{"formula": "Ni₃FeAl₄", "sg": "P4/mmm", "xc": "PBEsol", "density [g/cm³]": 6.057, "mean distance to the nearest neighbour [Å]": 2.464, "lattice constant a [Å]": 2.854, "lattice constant c [Å]": 11.44, "mean distance from the Ni site to its 14 nearest neighbours [Å]": 2.644}
{"formula": "Mg2CdZnSe2S2", "sg": "Cm", "xc": "r²SCAN", "density [g/cm³]": 3.844, "mean distance to the nearest neighbour [Å]": 2.454, "lattice constant a [Å]": 15.11, "lattice constant b [Å]": 4.076, "lattice constant c [Å]": 7.095, "β of the conventional cell [°]": 117.5}
{"formula": "CdTa2O6", "sg": "Imm2", "xc": "r²SCAN", "density [g/cm³]": 8.196, "mean distance to the nearest neighbour [Å]": 1.980, "lattice constant a [Å]": 5.599, "lattice constant b [Å]": 7.662, "lattice constant c [Å]": 5.387, "mean distance from the Cd site to its 5 nearest neighbours [Å]": 2.300}
{"formula": "CaZn₅S₄Te₂", "sg": "P3m1", "xc": "r²SCAN", "density [g/cm³]": 4.334, "mean distance to the nearest neighbour [Å]": 2.429, "lattice constant a [Å]": 4.010, "lattice constant c [Å]": 20.64, "mean distance from the Ca site to its 4 nearest neighbours [Å]": 2.940}
{"formula": "MgCd₂Sn₂Te₅", "sg": "I4̄m2", "xc": "r²SCAN", "density [g/cm³]": 4.824, "mean distance to the nearest neighbour [Å]": 2.909, "lattice constant a [Å]": 4.657, "lattice constant c [Å]": 35.69, "mean distance from the Sn site to its 4 nearest neighbours [Å]": 3.092}
{"formula": "InGa₂Al₃As₄Bi₂", "sg": "Cm", "xc": "r²SCAN", "density [g/cm³]": 5.482, "mean distance to the nearest neighbour [Å]": 2.526, "lattice constant a [Å]": 15.66, "lattice constant b [Å]": 4.207, "lattice constant c [Å]": 10.07, "β of the conventional cell [°]": 105.9}
{"formula": "B₃Al₄P₃As₄", "sg": "R3m", "xc": "r²SCAN", "density [g/cm³]": 3.513, "mean distance to the nearest neighbour [Å]": 2.169, "lattice constant a [Å]": 3.679, "lattice constant c [Å]": 64.50, "mean distance from the B site to its 4 nearest neighbours [Å]": 2.168}
{"formula": "Cu₂ZrSeS₂", "sg": "Cm", "xc": "HSE06", "density [g/cm³]": 5.011, "mean distance to the nearest neighbour [Å]": 2.356, "lattice constant a [Å]": 18.68, "lattice constant b [Å]": 3.809, "lattice constant c [Å]": 6.764, "β of the conventional cell [°]": 95.46}
{"formula": "InAlGa₂PSb₃", "sg": "Cm", "xc": "r²SCAN", "density [g/cm³]": 5.009, "mean distance to the nearest neighbour [Å]": 2.542, "lattice constant a [Å]": 8.607, "lattice constant b [Å]": 8.572, "lattice constant c [Å]": 6.089, "β of the conventional cell [°]": 90.25}
{"formula": "Sc₄Bi₃SbSe₄", "sg": "I4mm", "xc": "r²SCAN", "density [g/cm³]": 6.784, "mean distance to the nearest neighbour [Å]": 2.821, "lattice constant a [Å]": 5.480, "lattice constant c [Å]": 20.28, "mean distance from Sb to its 5 nearest neighbours [Å]": 3.053, "mean distance from Bi to its 5 nearest neighbours [Å]": 3.084}
{"formula": "HfTi₂Ag₃", "sg": "P4/mmm", "xc": "r²SCAN", "density [g/cm³]": 9.408, "mean distance to the nearest neighbour [Å]": 2.878, "lattice constant a [Å]": 2.878, "lattice constant c [Å]": 12.74, "mean distance from the Ag site to its 14 nearest neighbours [Å]": 3.085}
{"formula": "FeTe", "sg": "P6₃/mmc", "lab value": "a = 3.8, c = 5.65 Å (NiAs type, composition may deviate from nominal); FeTe (P4/nmm): density 6.8 g/cm³", "xc": "r²SCAN", "density [g/cm³]": 7.605, "mean distance to the nearest neighbour [Å]": 2.659, "lattice constant a [Å]": 4.261, "lattice constant c [Å]": 5.095, "mean distance from the Fe site to its 8 nearest neighbours [Å]": 2.715}
{"formula": "coloradoite (HgTe)", "case": "+1.2% biaxial strain parallel to (001)", "lab value": "unstrained HgTe (zincblende, F-43m): density 8.2 g/cm³", "xc": "r²SCAN", "density [g/cm³]": 7.607, "mean distance to the nearest neighbour [Å]": 2.855, "shortest distance from Te to its first shell of neighbours [Å]": 2.855, "longest distance from Te to its first shell of neighbours [Å]": 2.855, "strain normal to the (001) plane [%]": -1.710}
{"formula": "BaSrTe₂O₆", "sg": "R3̄", "xc": "r²SCAN", "density [g/cm³]": 4.910, "mean distance to the nearest neighbour [Å]": 2.039, "lattice constant a [Å]": 6.098, "lattice constant c [Å]": 18.15, "mean distance from the Te site to its 3 nearest neighbours [Å]": 1.876}
{"formula": "K₂Sn₂PSb", "sg": "P3m1", "xc": "HSE06", "density [g/cm³]": 3.906, "mean distance to the nearest neighbour [Å]": 2.983, "lattice constant a [Å]": 4.199, "lattice constant c [Å]": 13.04, "mean distance from the K site to its first shell of neighbours [Å]": 3.793}
{"formula": "Ge3S5Te", "sg": "P31m", "xc": "r2SCAN+rVV10", "density [g/cm³]": 4.345, "mean distance to the nearest neighbour [Å]": 2.419, "lattice constant a [Å]": 6.056, "lattice constant c [Å]": 6.086, "mean distance from the Ge site to its 6 nearest neighbours [Å]": 2.475}
{"formula": "Sc3MoRu4", "sg": "P4/mmm", "xc": "r²SCAN", "density [g/cm³]": 8.308, "mean distance to the nearest neighbour [Å]": 2.696, "lattice constant a [Å]": 3.148, "lattice constant c [Å]": 12.80, "mean distance from the Mo site to its 8 nearest neighbours [Å]": 2.671}
{"formula": "YH₂S₂Cl", "sg": "P2₁/m", "xc": "r²SCAN", "density [g/cm³]": 2.773, "mean distance to the nearest neighbour [Å]": 1.820, "lattice constant a [Å]": 7.551, "lattice constant b [Å]": 3.885, "lattice constant c [Å]": 8.008, "β of the conventional cell [°]": 103.9}
{"formula": "Al3BN4", "sg": "P-43m", "case": "-0.5% biaxial strain in the (110) plane", "xc": "r²SCAN", "density [g/cm³]": 3.356, "mean distance to the nearest neighbour [Å]": 1.733, "shortest distance from B to its first shell of neighbours [Å]": 1.649, "longest distance from B to its first shell of neighbours [Å]": 1.658, "strain normal to the (110) plane [%]": 0.243}
{"formula": "ZnO", "sg": "R3m", "lab value": "ZnO (hexagonal (6mm), P63mc): density 5.68 g/cm³ (single crystal)", "xc": "r²SCAN", "density [g/cm³]": 5.724, "mean distance to the nearest neighbour [Å]": 1.971, "lattice constant a [Å]": 3.229, "lattice constant c [Å]": 23.53, "mean distance from the Zn site to its 4 nearest neighbours [Å]": 1.972}
{"formula": "MnHfF₆", "sg": "P1̄", "lab value": "MnHfF6 (Fm-3m): density 4.25 g/cm³ (X-ray density, X-ray powder diffraction)", "xc": "PBEsol", "density [g/cm³]": 4.201, "mean distance to the nearest neighbour [Å]": 2.012, "lattice constant a [Å]": 5.789, "lattice constant b [Å]": 5.790, "lattice constant c [Å]": 5.790, "mean distance from the Hf site to its 6 nearest neighbours [Å]": 2.000}
{"formula": "Hf2TiRh3Ni2B", "sg": "Amm2", "xc": "r²SCAN", "density [g/cm³]": 11.38, "mean distance to the nearest neighbour [Å]": 2.398, "lattice constant a [Å]": 3.019, "lattice constant b [Å]": 11.86, "lattice constant c [Å]": 6.863, "mean distance from Hf to its 13 nearest neighbours [Å]": 2.802}
{"formula": "TaCu₃", "sg": "P4/mmm", "xc": "PBEsol", "density [g/cm³]": 11.59, "mean distance to the nearest neighbour [Å]": 2.624, "lattice constant a [Å]": 3.711, "lattice constant c [Å]": 3.867, "mean distance from the Ta site to its 12 nearest neighbours [Å]": 2.661}
{"formula": "LuSc₂AlN₄", "sg": "R3m", "xc": "r²SCAN", "density [g/cm³]": 6.516, "mean distance to the nearest neighbour [Å]": 2.210, "lattice constant a [Å]": 3.159, "lattice constant c [Å]": 30.77, "mean distance from the Lu site to its 6 nearest neighbours [Å]": 2.301}